Calculated properties

Q: What does r2SCAN meta-GGA give for a neutral Pd vacancy (site 5 of 5) in MgMnPd14 [P4/mmm] (32-atom cell)?
A: The average DOS within approximately ±0.4 eV of the Fermi level is 1.065 states/eV per atom, the spin polarization near the Fermi level is -11.17 % and the largest atomic spin magnetic moment is 4.306 Bohr magnetons.

Task: estimate the AM05 result for Pd on the Ir site (Pd_Ir) in LaCuIrGe2 [I-4m2] (sublattice concentration 1/5).
Answer: average DOS within approximately ±0.4 eV of the Fermi level 0.606 states/eV per atom

Q: What does HSE06+D3(BJ) give for ordered Hf0.2Ti0.8Te2 [P-3m1]?
A: The average DOS within approximately ±0.4 eV of the Fermi level is 0.316 states/eV per atom.

Task: estimate the r2SCAN meta-GGA result for the neutral Pd vacancy (V_Pd) in FePt6Pd [P4/mmm] (supercell of 32 atoms).
Answer: average DOS within approximately ±0.4 eV of the Fermi level 0.930 states/eV per atom, spin polarization near the Fermi level -7.49 % and largest atomic spin magnetic moment 3.535 Bohr magnetons

Q: What does SCAN+rVV10 give for Nb4WSi3 [I4/mcm]?
A: The average DOS within approximately ±0.4 eV of the Fermi level is 0.538 states/eV per atom.

Q: What does SOGGA give for a neutral Se vacancy (site 2 of 2) in LaMn4Se8 [R-3m] (26-atom cell) (remark: doubtful: the cells may differ in a second way, such as a distortion that only some of them made, so their differences needn't come from the stated change)?
A: The average DOS within approximately ±0.4 eV of the Fermi level is 0.711 states/eV per atom, the spin polarization near the Fermi level is 0.18 %, the net spin magnetic moment per cell is 23.32 Bohr magnetons and the largest atomic spin magnetic moment is 3.804 Bohr magnetons.

Task: estimate the DFT (PBEsol) result for Hg on the Al site (Hg_Al) (site 4 of 4) in Ag3Al4 [R3m] (sublattice concentration 1/16).
Answer: average DOS within approximately ±0.4 eV of the Fermi level 0.276 states/eV per atom

Task: estimate the HISS result for neutral In on the Ir site (In_Ir) in Ti2Ir2In [P4/mbm] (supercell of 40 atoms).
Answer: average DOS within approximately ±0.4 eV of the Fermi level 0.369 states/eV per atom

Task: estimate the r2SCAN+SOC result for Y6SiAs2Se3 [C2/m].
Answer: average DOS within approximately ±0.4 eV of the Fermi level 0.275 states/eV per atom

Q: What does DFT (PBEsol) give for In on the Ga site (In_Ga) in ScCu9Ga2 [R-3m] (sublattice concentration 1/8)?
A: The average DOS within approximately ±0.4 eV of the Fermi level is 0.475 states/eV per atom.

Q: What does BEEF-vdW give for neutral Nb on the Ni site (Nb_Ni) (site 5 of 5) in NbCrNi14 [P4/mmm] (supercell of 32 atoms)?
A: The average DOS within approximately ±0.4 eV of the Fermi level is 1.301 states/eV per atom, the spin polarization near the Fermi level is 4.06 % and the largest atomic spin magnetic moment is 1.759 Bohr magnetons.

Q: What does rev-vdW-DF2 give for neutral Zn on the Al site (Zn_Al) (5-fold site) in Ca2MgZn4Al3 [P-4m2] (supercell of 30 atoms)?
A: The average DOS within approximately ±0.4 eV of the Fermi level is 0.442 states/eV per atom.

Q: What does N12 give for vanadium on the Hf site in Hf6O [R-3] (sublattice concentration 1/24)?
A: The average DOS within approximately ±0.4 eV of the Fermi level is 0.706 states/eV per atom.

Task: estimate the TM result for Cu on the Pt site (Cu_Pt) (next to 3 Al and 5 Ru) in Ru3Pt4NiAl4 [Cm] (sublattice concentration 1/12).
Answer: average DOS within approximately ±0.4 eV of the Fermi level 0.723 states/eV per atom

Task: estimate the DFT-LDA result for the neutral H interstitial (H_i) in Ag3GaAl2 [Pmmn] (supercell of 24 atoms).
Answer: average DOS within approximately ±0.4 eV of the Fermi level 0.230 states/eV per atom

Task: estimate the BLYP result for Nb substituting for W in TiV4W [F-43m] (1 in 4).
Answer: average DOS within approximately ±0.4 eV of the Fermi level 1.371 states/eV per atom

Task: estimate the r2SCAN meta-GGA result for Hf5Nb3In4 [Cm] (remark: doubtful: the average over energy may be far from the value at the Fermi level itself, and can even change the other way).
Answer: average DOS within approximately ±0.4 eV of the Fermi level 0.744 states/eV per atom

Task: estimate the r2SCAN+rVV10 result for Ti on the vanadium site (Ti_V) (site 6 of 6) in MgV2O4 [P3m1] (sublattice concentration 1/12).
Answer: average DOS within approximately ±0.4 eV of the Fermi level 0.361 states/eV per atom, spin polarization near the Fermi level 99.51 %, net spin magnetic moment per cell 23 Bohr magnetons and largest atomic spin magnetic moment 1.806 Bohr magnetons

Task: estimate the mBEEF result for ordered Ag2Te0.5Se2.5 [I4/m].
Answer: average DOS within approximately ±0.4 eV of the Fermi level 0.474 states/eV per atom

Task: estimate the r2SCAN meta-GGA result for P substituting for Si (site 4 of 10) in SnGe2Si5 [P3m1] (1 in 30).
Answer: average DOS within approximately ±0.4 eV of the Fermi level 0.137 states/eV per atom

Q: What does HISS give for Cd substituting for In (8-fold site) in Ca3Zn8In3 [C2/m] (1 in 6)?
A: The average DOS within approximately ±0.4 eV of the Fermi level is 0.296 states/eV per atom.

Q: What does r2SCAN+D3(BJ) give for Y substituting for Sc (site 2 of 2) in MgSc4Ag5 [P4/mmm] (1 in 16)?
A: The average DOS within approximately ±0.4 eV of the Fermi level is 0.743 states/eV per atom.

Task: estimate the HSE06 hybrid DFT result for Ti2AlC [R-3m].
Answer: average DOS within approximately ±0.4 eV of the Fermi level 0.275 states/eV per atom

Q: What does HSE06 hybrid DFT give for Zr4RhCo [I422]?
A: The average DOS within approximately ±0.4 eV of the Fermi level is 0.797 states/eV per atom.

Q: What does DFT (PBEsol) give for RuO2 [Pa-3]?
A: The average DOS within approximately ±0.4 eV of the Fermi level is 0.534 states/eV per atom.

Task: estimate the DFT (PBEsol) result for Mg2PdNi [P4/mmm].
Answer: average DOS within approximately ±0.4 eV of the Fermi level 0.364 states/eV per atom

Q: What does DFT (PBEsol) give for Ta substituting for Ti in TiZn [P4/mmm] (1 in 16)?
A: The average DOS within approximately ±0.4 eV of the Fermi level is 0.969 states/eV per atom.

Q: What does AM05 give for neutral Mg on the La site (Mg_La) in MgLaSn6 [P4/mmm] (supercell of 32 atoms)?
A: The average DOS within approximately ±0.4 eV of the Fermi level is 0.478 states/eV per atom.

Task: estimate the MS2 result for the neutral Te vacancy (V_Te) in Sc4C2SbTe [P-6m2] (supercell of 32 atoms).
Answer: average DOS within approximately ±0.4 eV of the Fermi level 0.385 states/eV per atom

Task: estimate the HSE06 hybrid DFT result for the neutral Ca vacancy (V_Ca) in Ca3ZnAl3Ge2 [P-62m] (supercell of 27 atoms).
Answer: average DOS within approximately ±0.4 eV of the Fermi level 0.202 states/eV per atom

Q: What does OFR2 give for a neutral Si vacancy (next to 8 Mo and 2 P) in Mo10Si5P [C2] (32-atom cell)?
A: The average DOS within approximately ±0.4 eV of the Fermi level is 0.685 states/eV per atom.

Q: What does optB88-vdW give for the neutral Zn vacancy (V_Zn) (7-fold site) in Ca2Au3Zn6 [P31m] (supercell of 33 atoms)?
A: The average DOS within approximately ±0.4 eV of the Fermi level is 0.412 states/eV per atom.